{"formula": "Ba2ZrPbO6", "sg": "No. 87", "case": "(001) biaxial strain, ε = +1.6%", "xc": "r2SCAN", "energy relative to the unstrained cell [meV/atom]": 6.001, "mean in-plane stress, positive in tension [GPa]": 4.153}